First-principles data

Calculations on the aqueous cleavage of the Si-C bond of SiF3-CH2SiH3 (a cluster model of SiC or SiCO) by two HF (3 further explicit waters, etchant at 1 mol/L, its parts already together, associative path) with ωB97M-V/SMD//B3LYP-D4 (remark: this method missed its lab check; the change with temperature is unreliable) yield a Gibbs energy barrier at 80 °C (largest rise from the reactants or any minimum reached first) of 150.7 kJ/mol and a log10 of the Eyring rate per bond in s⁻¹ (80 °C, 1 mol/L of preassociated etchant) of -9.4.

With r²SCAN, we obtain for Ti-doped 3C-SiC (F-43m) with 6.25% of the Si sites substituted (3.0×10²¹ cm⁻³) (ordered neutral dopants, r2SCAN lattice parameters of the pristine host, site symmetry -43m) (remark: not checked against measurements) a mean nearest-neighbor distance of Ti of 1.998 Å, a displacement of Ti from the lattice site of 0.00 Å and a mean nearest-neighbor distance of the replaced atom in the undoped host of 1.887 Å.

Calculations on the reaction Cu(dmap)2* + H* → Cu(dmap)* + Hdmap* on Al-terminated θ-CuAl2(001) (Hdmap: 1-dimethylamino-2-propanol, dmap: 1-dimethylamino-2-propoxide) with harmonic transition-state theory on r2SCAN+rVV10//rev-vdW-DF2 (remark: the same calculation in rev-vdW-DF2 missed its lab check on barriers; a bond is so stretched that an adsorbate may be little more than its pieces) yield a log10 of the forward rate constant in s⁻¹ (200 °C, per site at unit coverages) of 0.0, a log10 of the forward rate constant in s⁻¹ (300 °C, per site at unit coverages) of 2.3 and a log10 of the forward rate constant in s⁻¹ (400 °C, per site at unit coverages) of 3.9.

Calculations on a W atom (bonded to 5 Se at 2.50 to 2.52 Å; 2.6 Å from the defect's centre; 3.1 Å into the monolayer WSe2 from the other interface) at a Se vacancy (charge -1; spin moment 1 μB; 1.6 Å into the monolayer WSe2 from the interface) in a stack of amorphous HfO2 on monolayer WSe2 with r2SCAN ΔSCF on HSE06+D3(BJ) geometries (remark: atoms' shifts narrowly missed their lab check; one small model of the interface; the mean of any spin-split line) yield a core-level W 4f binding-energy shift (relative to the mean line inside the monolayer WSe2 without the defect) of -0.73 eV.

Calculations on an added hydrogen atom in amorphous Ta50C25N25 (neglecting quantum-mechanical tunneling, mean for the set of cells) with PBEsol + harmonic transition-state theory on rescaled r2SCAN geometries and vibrations (remark: not checked against measurements; the chain of hops may not join up in DFT; a cell of the glass isn't fully settled; the settled glass's own saddles weren't calculated, which makes the barrier unsure; for H in metallic glasses such barriers are mostly above the measured ones; a learned potential made the glass; may be off by several orders of magnitude) yield a log10 of the diffusivity in m²/s (25 °C) of -31.5, a log10 of the diffusivity in m²/s (100 °C) of -26.4 and a log10 of the diffusivity in m²/s (400 °C) of -17.4.

With r2SCAN on HSE06 geometries, we obtain for Mn on Zn's site in wurtzite ZnO [P63mc] (charge 0, spin 5/2, about C3v symmetry, nucleus: O with 4 Zn at 1.97 to 1.99 Å, 3.21 Å from the atom with the most spin) a quadrupole coupling eQVzz/h of ¹⁷O of 0.14 MHz and a net spin on the atom (in its Voronoi cell) of 0.005 electrons.

With r²SCAN, we obtain for N trapped at a vacancy in elemental silver [No. 225] (N adjacent to 5 Ag) a vibrational energy ħω of N in the fixed host (lowest of three modes) of 25 meV, a vibrational energy ħω of N in the fixed host (middle of three modes) of 50 meV and a vibrational energy ħω of N in the fixed host (highest of three modes) of 50 meV.

With r²SCAN, we obtain for substitutional indium (In_Hf) near the interface in an amorphous HfO2-on-InGa3Zn2O8 stack, both layers amorphous (0.4 Å deep into the amorphous HfO2 from interface 1, 6-fold coordinated by O, Fermi level at a-InGa3Zn2O8 VBM, tetragonal In and hcp Hf as references) (remark: one site in one model; not checked against measurements) a formation energy (charge -1) of 8.00 eV.

With B3LYP-D4/C-PCM with 12 explicit outer waters, we obtain for [La(H3SiO4)2(H2O)6]+ in aqueous media (square antiprismatic, singlet, ligand bound by 2 O, protonated at O ×6; ligand, in any protonation state: silicate) a mean bond length from La to the ligand's O of 2.517 Å, a mean bond length from La to water of 2.696 Å, a number of hydrogen bonds donated to the outer waters of 12 and a number of hydrogen bonds accepted from the outer waters of 9.

With r²SCAN, we obtain for vacancy-assisted Na migration in nickel disilicide [No. 225] (substitutional on the Si site, paired with V_Si) a Bader charge of Na (at the transition state) of 0.76 e, a magnetic moment of Na (at the transition state) of 0 μB, a relaxation volume (at the transition state) of -1.1 Å³, a shortest Na-Ni distance (at the transition state) of 2.45 Å and a shortest Na-Si distance (at the transition state) of 2.69 Å.

With r²SCAN, we obtain for an added oxygen atom in amorphous Ti60Ni40 (in one cell, at the highest saddle of the easiest endless path, with nearby atoms Ti 1.88, Ti 1.94, Ti 1.97, Ni 2.17 Å away, without zero-point energy) (remark: not checked against measurements; for H in metallic glasses such barriers are mostly above the measured ones; a learned potential made the glass) an activation energy of permeation (per atom, from triplet O2 gas) of -3.55 eV and an activation energy of diffusion of 2.32 eV.

With HSE06, we obtain for Ag_Zr in PZT 50/50 [No. 160] a distance from the Ag atom to its nearest neighbour, O (charge -3) of 2.12 Å and a displacement of the Ag atom from the lattice site (charge -3) of 0.52 Å.